Q: What does PET-OMat-S (machine-learned potential) give for α-lithium aluminium oxide (space group No. 166) (uniaxial [0001] strain of +1%, laterally clamped) (remark: doubtful: a control may not isolate what it is meant to, or may not be quite as described)?
A: The lowest optical phonon at the zone centre (negative if imaginary) is 215.4 cm⁻¹.

Task: estimate the MACE-MPA-0 (machine-learned potential) result for trigonal ordered CdS₀.₅Se₀.₅ (space group No. 156) (in the Hg₂SSe lattice).
Answer: elastic constant C44 12.70 GPa, Poisson's ratio (Hill average) 0.332, longitudinal speed of sound in a polycrystal 3.469 km/s, transverse speed of sound in a polycrystal 1.740 km/s and elastic Debye temperature 189.0 K